HSE06 predicts that monoclinic KCaBrI2(010) surface (P21/m) (film thickness 4.6 Å) has a surface energy of 0.12 J/m2.
EAM (force field) predicts that tetragonal TiAl8(001) surface (I4/mmm) (film thickness 3.9 Å) has a surface energy of 0.96 J/m2.
r2SCAN predicts that trigonal Zr2O(11-20) surface (P-3m1) (film thickness 4.9 Å) has a surface energy of 1.84 J/m2.
PET-OMAD-S (machine-learned potential) predicts that tetragonal Sr2Pd(101) surface (I4/mcm) (film thickness 7.6 Å) (remark: doubtful: the cell's symmetry or starting geometry may have kept it from a lower structure) has a surface energy of 0.42 J/m2.
LDA predicts that the (10-11) surface of TaMo6 (R-3m) (7.6 Å film) (remark: doubtful: it includes the strain energy of another functional's geometry) has a surface energy of 3.72 J/m2.
HSE06 predicts that monoclinic Ir2Rh3(010) surface (P21/m) (film thickness 5.7 Å) (remark: doubtful: it includes the strain energy of another functional's geometry) has a surface energy of 2.95 J/m2.
PET-MAD-S 1.6 (machine-learned potential) gives tetragonal RbIF(101) surface (I4/mmm) (film thickness 8.1 Å) a surface energy of 0.20 J/m2.
r2SCAN predicts that rhombohedral YBiO3(0001) surface (R-3) (film thickness 19.7 Å) has a surface energy of 1.16 J/m2.
PET-OMat-S (machine-learned potential) predicts that the (11-20) surface of Cu3Sn (P63/mmc) (8.2 Å film) has a surface energy of 0.98 J/m2.
PET-OMat-S (machine-learned potential) predicts that hexagonal Ti3Co2Al3(10-10) surface (P-62m) (film thickness 5.8 Å) has a surface energy of 2.18 J/m2.
PBEsol gives orthorhombic Cs2CaClI3(010) surface (Immm) (film thickness 9.1 Å) a surface energy of 0.14 J/m2.
optPBE-vdW predicts that cubic ScAu2Zn(110) surface (Fm-3m) (film thickness 4.6 Å) (remark: doubtful: it includes the strain energy of another functional's geometry) has a surface energy of 1.01 J/m2.
LDA gives tetragonal CsAgCl2(100) surface (P4/nmm) (film thickness 5.0 Å) a surface energy of 0.29 J/m2.
r2SCAN predicts that monoclinic ScInZnSe3(100) surface (P21/m) (film thickness 14.6 Å) has a surface energy of 0.31 J/m2.
WC gives hexagonal Pd6SnSb2(10-10) surface (P-62m) (film thickness 6.4 Å) (remark: doubtful: it includes the strain energy of another functional's geometry) a surface energy of 1.27 J/m2.
MACE-MPA-0 (machine-learned potential) predicts that monoclinic FeNiB2(010) surface (P21/m) (film thickness 9.0 Å) has a surface energy of 2.58 J/m2.